With SevenNet-0 (machine-learned potential), we obtain for RuCuAl2 [P4/mmm] a bulk modulus K of 170 GPa. Calculations on trigonal Gd₂O₃ [P3̄m1, #164] (keeping the La₂O₃ lattice) with PBE yield a maximum local spin moment of 6.778 Bohr magnetons.